Simulation summary

CoRu3 [Pm-3m] | WC (remark: doubtful: it includes the strain energy of another functional's geometry) | energy of mixing from Co and Ru in the Fm-3m structure 50.66 meV/atom